Simulation summary

Calculations on the reaction [C6H17NSi2]H* + Ru(EtCp)2 → [C6H17NSi2]Ru(EtCp)* + EtCpH (Ru(EtCp)2 = bis(ethylcyclopentadienyl)ruthenium) at a full inhibitor layer of hexamethyldisilazane (bound by SiMe3(NHSiMe3) → Si2C6H18N* + ½ H2; 1.9 per nm²) on clean ruthenium (0001) surface (1.57 nm² cell, gas at 10 Pa) with transition-state theory on optB88-vdW//r2SCAN+rVV10 (remark: not checked against measurements; with estimated vibrations) yield a log10 of the rate constant of the reaction from the adsorbed state in s⁻¹ (250 °C) of -11.7.

Calculations on the reaction O-[C3H9Si]* + MoCp2H2 → O-MoH(C5H5)2* + [C3H9Si]H (MoCp2H2 = bis(cyclopentadienyl)dihydridomolybdenum) at a full inhibitor layer of (dimethylamino)trimethylsilane (bound by SiMe3(NMe2) + H* → SiC3H9* + C2H7N; 2.8 per nm²), less one molecule per cell, on OH-terminated amorphous SiO2 (4.1 OH nm⁻²) (1.45 nm² cell, gas at 10 Pa) with transition-state theory on optB88-vdW//r2SCAN+rVV10 (remark: not checked against measurements; from a constrained structure, not a true saddle; one patch of a glass that a learned potential made; the slab has a lower form; with estimated vibrations) yield a log10 of the rate constant of the reaction from the adsorbed state in s⁻¹ (250 °C) of -17.5.

Calculations on the reaction [C5H7O2]* + Ru(EtCp)(dmpd) → dmpd* + [C5H7O2]Ru(EtCp) (Ru(EtCp)(dmpd) = (2,4-dimethylpentadienyl)(ethylcyclopentadienyl)ruthenium) at a full inhibitor layer of acetylacetone (enol) (bound by Hacac + NH2* → C5H7O2* + NH3; 3.4 per nm²), less one molecule per cell, on amorphous Si3N4 with surface densities of 4.3 NH2 and 4.3 NH per nm² (1.16 nm² cell, gas at 10 Pa) with transition-state theory on rev-vdW-DF2//r2SCAN+rVV10 (remark: not checked against measurements; crowded by its periodic images; from a constrained structure, not a true saddle; its edge-sharing tetrahedra may be unusually reactive; one patch of a glass that a learned potential made; the slab has a lower form; with estimated vibrations) yield a log10 of the rate constant of the reaction from the adsorbed state in s⁻¹ (250 °C) of -53.6.

Calculations on the reaction [C5H13O2Si]* + Hf(OtBu)4 → OtBu* + [C5H13O2Si]Hf(OtBu)3* (Hf(OtBu)4 = tetrakis(tert-butoxo)hafnium) at a full inhibitor layer of trimethoxy(propyl)silane (bound by Si(nPr)(OMe)3 → SiC5H13O2* + CH2O* + ½ H2; 2.0 per nm²) on clean tungsten (110) surface (1.48 nm² cell, gas at 10 Pa) with transition-state theory on rev-vdW-DF2//r2SCAN+rVV10 (remark: not checked against measurements; from a constrained structure, not a true saddle; with estimated vibrations) yield a log10 of the rate constant of the reaction from the adsorbed state in s⁻¹ (250 °C) of -41.5.

With transition-state theory on HSE06-D3(BJ)//r2SCAN+rVV10, we obtain for the reaction [CH3O3S]* + Hf(NMe2)4 → NMe2* + [CH3O3S]Hf(NMe2)3* (Hf(NMe2)4 = tetrakis(dimethylamido)hafnium) at a full inhibitor layer of methanesulfonic acid (bound by MeSO3H + OH* → CH3SO3* + H2O; 4.2 per nm²) on amorphous HfO2 with 6.7 OH per nm² (1.19 nm² cell, gas at 10 Pa) (remark: not checked against measurements; from a constrained structure, not a true saddle; one patch of a glass that a learned potential made; the constraint may raise the top; with estimated vibrations) a log10 of the rate constant of the reaction from the adsorbed state in s⁻¹ (250 °C) of -6.1.

Calculations on the reaction triazole → C2H2N3* + H* (by N-H scission; triazole = 1,2,4-triazole) on OH-terminated amorphous Al2O3 (7.2 OH nm⁻²) (1.11 nm² cell, gas at 10 Pa) with transition-state theory on optB88-vdW//r2SCAN+rVV10 (remark: r2SCAN+rVV10 missed its lab check on sticking probabilities; includes a surface proton's move; one patch of a glass that a learned potential made; other bonds change too; the slab has a lower form; with estimated vibrations) yield a log10 of the rate constant of the reaction from the adsorbed state in s⁻¹ (250 °C) of 4.2.